DFT results

Q: What does DFT-PBEsol give for a P dopant on a Bi site in Bi<sub>2</sub>Au<sub>3</sub>Rb<sub>2</sub>Fr (R-3m) (substitution level 1/8)?
A: The computed maximum bandgap in the neighbourhood of the Fermi energy is 0.818 eV and the computed energy separation between the highest filled and lowest empty states is 0.818 eV.

Task: estimate the DFT (r2SCAN) result for the (11-20) NiFe<sub>2</sub>Mn surface (R-3m) (film 3.6 angstroms in thickness).
Answer: average DOS within approximately ±0.2 eV of the Fermi level 0.649 states/eV per atom, spin polarization near E<sub>F</sub> -52.00 % and highest spin moment of any atom 4.106 Bohr magnetons

Q: What does EAM (force field) give for FeNi4Pt4 (I4/mmm)?
A: The bulk elastic modulus is 201 GPa.

Task: estimate the rMS-RPBEl result for Sr substituting for Ta (site 1 of 2) in TaSe3 (P21/m) (1 in 12).
Answer: average DOS within approximately ±0.4 eV of the Fermi level 0.162 states/eV per atom

Q: What does DFT-PBEsol give for Ni<sub>3</sub>V (P6<sub>3</sub>/mmc)?
A: The lowest Γ-point phonon frequency excluding acoustic modes (imaginary reported as negative) is 148.0 cm⁻¹.

Q: What does DFT (LDA) give for a Zn dopant on an Al site in AlInSc<sub>2</sub>N<sub>4</sub> (Cmmm) (substitution level 1/6) (remark: doubtful: it includes the strain energy of another functional's geometry)?
A: The substitution energy E<sub>sub</sub> is 3.47 eV.

Q: What does rVV10 give for a two-dimensional crystal of CuTeSeCl (P2<sub>1</sub>/c) (3-layer)?
A: The CBM depth below vacuum is 4.68 eV.

Task: estimate the DFT (r2SCAN) result for a Ba dopant on a Sr site in strontium hexaboride (Pm-3m) (substitution level 1/8).
Answer: a 4.201 Å, mean distance between the dopant and its 24 nearest neighbours 3.101 Å and per-atom volume change ΔV/V<sub>0</sub> 0.736 %

Task: estimate the DFT (r2SCAN) result for a Sr dopant on a vanadium site in Pt<sub>3</sub>V (Pm-3m) (substitution level 1/8).
Answer: substitution energy E<sub>sub</sub> 1.07 eV

Task: estimate the mBEEF result for CaIn2PbBr6 (R3).
Answer: cell volume per atom 38.2 Å³ per atom

Task: estimate the DFT-PBEsol result for a neutral Ge-on-Fe antisite (site 1 of 3) in CoFe<sub>12</sub>Ge<sub>3</sub> (Pm-3m) (vs. pure elements, 32 atoms/cell).
Answer: ΔE<sub>f</sub> -0.78 eV

Task: estimate the r2SCAN+rVV10 result for a two-dimensional crystal of MoSnSe<sub>3</sub>Te (Pm) (1L).
Answer: cleaving energy 0.34 J m-2

Q: What does DFT-PBEsol give for Rb2CoO3 (Cmce) (remark: not the ground state)?
A: The magnetization M is 0.21 μB/atom.

Task: estimate the DFT-PBEsol result for Sc<sub>3</sub>O (R-3c).
Answer: bulk elastic modulus 93 GPa

Task: estimate the HISS result for Ni substituting for Ge in A15 Nb3Ge (Pm-3n) (1 in 8).
Answer: average DOS within approximately ±0.4 eV of the Fermi level 0.774 states/eV per atom

Q: What does MS-PBEl give for HfPt2S2Se4 (C2/m) (remark: doubtful)?
A: The directionally averaged hole effective mass (harmonic mean) is 0.740 m_e.